Computed values

At the scalar-relativistic MP2 level, an isolated neutral Xe–Cs atom pair (lowest electronic state obtained, classical binary collision, repulsive part of the potential only, energy in the centre-of-mass frame) (remark: not checked against measurements) shows a momentum-transfer cross section (at 100 eV) of 7.24 Å² and a momentum-transfer cross section (at 300 eV) of 4.24 Å².
At the scalar-relativistic CCSD(T) level, an isolated neutral Ag–Pb atom pair (zero of energy at infinitely separated atoms, lowest electronic state obtained) (remark: not checked against measurements; lacks spin-orbit coupling, which matters here) shows an interaction energy (1.2 Å apart) of 141.1 eV, an interaction energy (1.3 Å apart) of 91.41 eV, an interaction energy (1.4 Å apart) of 58.83 eV, an interaction energy (1.5 Å apart) of 37.74 eV, an interaction energy (1.6 Å apart) of 24.05 eV and an interaction energy (1.8 Å apart) of 9.008 eV.
At the HSE06 on r2SCAN geometries level, an O atom (bonded to 2 In, 1 Ga and 1 Zn at 1.91 to 2.38 Å) in non-crystalline In–Ga–Zn oxide with [In]:[Ga]:[Zn] = 2:1:3 (pristine structure from quench run 1) (remark: such values missed their lab check; a learned potential made the glass) shows a quadrupole coupling C_Q of ¹⁷O of 3.75 MHz.
At the HSE06 (partly with r2SCAN force constants) + T-matrix and Boltzmann transport level, Co on Al's site in wurtzite AlN [P63mc] (neutral, 4 unpaired electrons, 1e20 defects/cm³, 300 K, relaxation-time approximation) (remark: the same calculation in r2SCAN missed its lab check; leaves out scattering by the defect's spin or reorientation) shows a phonon frequency (below which 50% of the heat is carried) of 3.3 THz and a phonon mean free path (below which 50% of the heat is carried) of 450 nm.
At the r2SCAN ΔSCF on r2SCAN+rVV10 geometries level, a surface Mo atom (bonded to 10 Mo, and to C and Mo of the adsorbate; level with the adsorbate-free surface's top heavy atom) beside the adsorbed product of the step Mo(CO)6 → Mo(CO)5* + CO* on pristine Mo(110) (areal coverage of 0.89 per square nanometer) (remark: its lab check passed, but had no case like this; the product may have lower forms) shows a core-level Mo 3d5/2 binding energy (from the Fermi level, calibrated to one measured line) of 227.70 eV, a core-level Mo 3d5/2 binding-energy shift (relative to the substrate's own line) of -0.20 eV, an initial-state part of the Mo 3d5/2 shift (relative to the substrate's own line) of -0.17 eV and a final-state (screening) part of the Mo 3d5/2 shift (relative to the substrate's own line) of -0.03 eV.
According to optB88-vdW//rev-vdW-DF2, the surface step AlH₂(N(CH₃)₂)* → AlH₂* + N(CH₃)₂* on the Al/Ni-terminated NiAl(110) surface (remark: the same calculation in rev-vdW-DF2 missed its lab check) has an activation barrier from the adsorbed reactant of 1.09 eV and an energy of the transition state relative to the gas-phase reactant of -1.26 eV.
According to HSE06 ΔSCF on r2SCAN geometries, a Zn atom (neighbours O at 1.89, 1.95 and 1.99 Å; H at 1.76 Å; nearest metal Zn at 2.77 Å; 1.76 Å from the defect) at an O vacancy holding one H (charge -1; as H on metal; the missing O was bonded to 2 In and 1 Zn; nearest metals In at 1.6 Å, In at 2.1 Å, In at 2.2 Å, Zn at 2.6 Å and Zn at 3.1 Å) in non-crystalline In–Ga–Zn oxide with [In]:[Ga]:[Zn] = 3:1:1 (remark: not checked against measurements; a learned potential made the glass; it may ionize in a larger cell; metals trap two of the electrons, and in HSE06 such forms are almost never as stable as charge +1; without the cell's charged background, about 0.2 eV higher per unit of positive charge) has a core-level Zn 2p binding-energy shift (relative to its element's mean in the defect-free film) of 0.90 eV.
At the RPBE//rev-vdW-DF2 level, the reaction of surface-bound Mo(NH)Cl with one hydrogen adatom that leaves Mo(NH) and HCl adsorbed on the Mo/N-terminated (001) face of beta-phase Mo₂N (remark: this method puts whole depositions too far uphill; the program warned about an electronic state) shows a reaction energy (each species adsorbed separately) of 2.76 eV.
According to DFT (r2SCAN), N-decorated O vacancy near the interface of amorphous HfO₂ on amorphous In₃GaZn₂O₈ (at a depth of 2.9 Å in amorphous In₃GaZn₂O₈ from interface 1) (remark: one site in one model; shallow levels aren't counted; includes a wider rearrangement of the stack; its depth differs with its charge) has a stable charge with the Fermi level at the VBM of amorphous In3GaZn2O8 of 4 e and a stable charge with the Fermi level at the CBM of amorphous In3GaZn2O8 of -1 e.
At the PBE0-D3(BJ)//ωB97X-D3(BJ) level, gaseous TaF3Cl (name: chlorotrifluorotantalum) (remark: not checked against measurements) shows a vertical ionization energy of 8.69 eV, an adiabatic ionization energy of 7.47 eV, a vertical electron affinity of 0.96 eV, an adiabatic electron affinity of 1.76 eV and an anion vertical detachment energy of 2.52 eV.
According to RPBE on rescaled r2SCAN geometries, interstitial O in Ni2Si [Pnma] (under 1 bar each of H2O and H2, if no compound forms) (remark: not checked against measurements) has a log10 of the solubility in O atoms per host atom (100 °C) of -37.9, a log10 of the solubility in O atoms per host atom (400 °C) of -22.0 and a log10 of the solubility in O atoms per host atom (800 °C) of -14.5.
At the rev-vdW-DF2 on r2SCAN+rVV10 geometries level, isolated Ir atom on substrate-free 1H-MoSe₂ single layer with a through-thickness Se divacancy, one Se atom missing from each face at the same lateral site (remark: not checked against measurements; leaving the opening costs more) shows a barrier to pass through the sheet from where it lands of 0.50 eV.
At the optB88-vdW//r2SCAN+rVV10 level, an inhibitor layer of acetylacetone (enol) (bound by Hacac → C5H7O2* + ½ H2) on bare Co(0001) (1.47 nm² cell) (remark: r2SCAN+rVV10 missed its lab check on layers' densities and losses) shows a reaction energy per added molecule (from 0 to 0.7 per nm²) of -1.17 eV, a reaction energy per added molecule (from 0.7 to 1.4 per nm²) of -1.16 eV, a reaction energy per added molecule (from 1.4 to 2 per nm²) of -1.35 eV, a reaction energy per added molecule (from 2 to 2.7 per nm²) of -0.51 eV and a reaction energy per added molecule (from 2.7 to 3.4 per nm²) of 0.73 eV.
According to DFT (PBEsol), Ti-doped m-ZrO₂ (P21/c), 6.25 cat% Ti (Zr₃₀Ti₂O₆₄ SQS supercell, one configuration, matched to the polar phase's (001) plane at +1% biaxial strain, own lowest-energy orientation) (remark: not checked against measurements) has a shortest edge of the pseudocubic cell of 5.080 Å, a middle edge of the pseudocubic cell of 5.228 Å and a longest edge of the pseudocubic cell of 5.301 Å.
At the ωB97X-D3(BJ) level, the transition state of the gas-phase reaction Hf(CH3O)3Cp + cyclo[OSiH2OSiH2OSiH2] → Hf(OSiH2OSiH2OSiH2OCH3)(CH3O)2Cp (singlet path; second reactant: a molecular model of a siloxane ring of three Si; surface modeled: silica) shows a Hf-O distance (breaking bond) of 2.17 Å, a Hf-O Mayer bond order (breaking bond) of 0.44, a Si-O distance (breaking bond) of 1.82 Å, a Si-O Mayer bond order (breaking bond) of 0.70, a Hf-O distance (forming bond) of 2.21 Å and a Hf-O Mayer bond order (forming bond) of 0.37.
At the RPBE//r2SCAN+rVV10 level, the reaction O(surface) + F2(g) → 2 F(surface) + 1/2 O2(g) on F-substituted rutile TiO₂(110) (initially bare, 3.5 O/nm² replaced, 2 F per O) (1.15 nm² surface cell) (remark: not checked against measurements; sensitive to the slab's thickness) shows a mean reaction energy (from zero up to this coverage) of -4.22 eV.